DFT results

| formula | symmetry | system | theory | cleaving energy [J/m2] |
|---|---|---|---|---|
| hexagonal NbSe₂ (niobium diselenide) | P6₃/mmc | ultrathin sheet, 2 monolayers | PBE+D3(BJ) | 0.68 |